When a freestanding (-111)-oriented monoclinic ZrO<sub>2</sub> (P21/c) thin film with a thickness of 6 cation layers (with 2 H2O taken up on each face, doped with 1 Ti for Zr per 44 Å² cell, dopants in the middle layers) is calculated with r2SCAN+rVV10 (remark: not checked against measurements), the dopant solution energy (rutile TiO<sub>2</sub> consumed, monoclinic ZrO<sub>2</sub> formed) is 0.391 eV per Ti.

When a free-standing (101) film of 6 cation layers cut from tetragonal (P42/nmc) HfO2 (indexed on a 3.6 × 3.6 × 5.2 Å cell, with 2 H2O taken up on each face, doped with 1 Ti for Hf per 45 Å² cell, dopants in the second cation layer at the face with the lower vacuum level before doping) is calculated with r2SCAN+rVV10 (remark: not checked against measurements; the doped film is only metastable), the dopant solution energy (rutile TiO<sub>2</sub> consumed, monoclinic HfO<sub>2</sub> formed) is -0.015 eV per Ti.